{"formula": "pristine Co(0001)", "case": "surface Co atom (bonded to H and 9 Co; level with the adsorbate-free surface's top heavy atom; one of 2 alike) beside reacted B2H6 (split into B2H5 (on Co) and H (on Co)), 1.19 nm⁻² coverage", "xc": "r2SCAN ΔSCF on r2SCAN+rVV10 geometries", "remark": "its lab check passed, but had no case like this; other products may be lower; about the mean of a spin-split line", "Co 2p3/2 core-level shift with respect to the substrate line [eV]": -0.04, "initial-state component of the Co 2p3/2 binding energy shift with respect to the substrate line [eV]": -0.06, "core-hole screening contribution to the Co 2p3/2 BE shift relative to the substrate signal [eV]": 0.02}
{"formula": "gas-phase dissociation ZrCl4(PMe3)⁻ → ZrCl3(PMe3)⁻ + Cl", "xc": "ωB97M-V//ωB97X-D3(BJ)", "remark": "not checked against measurements", "fragmentation energy at 0 K [eV]": 5.05}
{"formula": "bare Ru(0001) surface", "case": "reaction [C5H6O2]H* + Hf(NEtMe)4 → [C5H6O2]Hf(NEtMe)3* + HNEtMe (Hf(NEtMe)4 = tetrakis(ethylmethylamido)hafnium) at a full inhibitor layer of acetylacetone (enol) (bound by Hacac → C5H7O2* + ½ H2; 2.5 per nm²), less one molecule per cell,, simulation cell cross-section 1.57 nm²", "xc": "r2SCAN+rVV10", "partial charge of the reacting O atom at the transition state from Bader analysis [e]": -1.18, "partial charge of the reacting H atom at the transition state from Bader analysis [e]": 0.59, "partial charge of the reacting Hf atom at the transition state from Bader analysis [e]": 2.39, "partial charge of the reacting N atom at the transition state from Bader analysis [e]": -1.26}
{"formula": "Si(100)-(2×1) surface with every surface dimer terminated by one Cl per atom", "case": "etch step (*Ge)SiCl3 + Cl(g) → *Ge• + SiCl4(g) (Cl• breaking the last Si-Ge back bond, from the Si side; once the site has reacted with 2 Cl2; Ge in place of two of the site's Si neighbours), 1.18 nm^2 surface supercell", "xc": "RPBE//r2SCAN+rVV10", "remark": "not checked against measurements; includes the strain of a crowded layer", "desorption energy of the volatile product [eV]": -0.19}
{"formula": "amorphous InGaZnO4 of low density (4.75 g/cm³)", "case": "O atom (bonded to 2 In and 2 Zn; 2.70 Å from the defect) at an O vacancy holding one H (charge +1; as H on metal; the missing O was bonded to 1 In and 3 Zn; nearest metals Zn at 1.9 Å, In at 1.9 Å, Zn at 2.0 Å, Zn at 3.1 Å and Zn at 3.2 Å)", "xc": "HSE06 on r2SCAN geometries", "remark": "such values missed their lab check; a learned potential made the glass", "¹⁷O NMR quadrupolar coupling parameter C_Q [MHz]": -2.68}
{"formula": "monoclinic HfO2", "sg": "P21/c", "case": "Ru on Hf's site, net spin 0 μB at charge -2 and 1 μB at charge -3", "xc": "DFT (r2SCAN)", "remark": "a lower electronic state was found; one charge is never the lowest (negative U); such values missed their lab check", "structural relaxation energy of the q = -2 state from the atomic positions of the q = -3 state [eV]": 2.63}
{"formula": "reaction Ru(CH2C(CH)CH2)(CO)3* → Ru(CO)3* + CH2C(CH)CH2* on Ru/Si-terminated CsCl-type RuSi(110)", "xc": "RPBE//rev-vdW-DF2", "remark": "this method puts whole depositions too far uphill", "reaction energy at infinite separation of the adsorbed species [eV]": -0.20}
{"formula": "neutral loss of CO on electron ionization of gaseous MoCl(CO)2 (products: MoCl(CO)⁺ + CO + 2 e⁻)", "xc": "r2SCAN-D4//ωB97X-D3(BJ)", "remark": "not checked against measurements; a ground state's spin is unsure", "thermochemical onset at 0 K [eV]": 9.69}